{"compound": "t-zirconia", "system": "(100) slab, film 3.6 angstroms in thickness", "method": "vdW-DF-cx", "ionization potential [eV]": 6.23}
{"compound": "Cs2PdC2", "space_group": "P-3m1", "system": "Ga at the C position (Ga_C), substitution level 1/12", "method": "r²SCAN+D3(BJ)", "remark": "doubtful: it includes the strain energy of another functional's geometry", "energy of substitution [eV]": 2.85}
{"compound": "ordered W0.5Mo0.5Se1.25Te0.75", "space_group": "P3m1", "system": "neutral Mo-on-W antisite defect (Mo_W) (next to 6 Se), 36-atom supercell, referenced to the pure elements", "method": "rev-vdW-DF2", "defect formation energy [eV]": -0.43}
{"compound": "Hf3S4Se2", "space_group": "P3m1", "method": "HSE03", "theoretical largest eigenvalue gap in the neighborhood of the Fermi level [eV]": 1.019, "theoretical HOMO-LUMO energy gap ΔEHL [eV]": 1.019}